Calculated properties

hydroxylated m-HfO2(-111) slab with 2.3 singly coordinated and 2.3 bridge-bonded OH groups per nm² of surface, surface Hf atom (bonded to 6 O, and to N of the adsorbate; 1.8 Å below the adsorbate-free surface's top heavy atom) beside intact adsorbed N2H4, coverage = 0.76/nm2; r2SCAN ΔSCF on r2SCAN+rVV10 geometries (remark: its lab check passed, but had no case like this; less sure for a transition metal in a compound); Hf 4f7/2 binding energy shift relative to the substrate peak 0.06 eV; Hf 4f7/2 initial-state shift vs. the substrate line -0.01 eV; core-hole screening contribution to the Hf 4f7/2 BE shift relative to the substrate signal 0.07 eV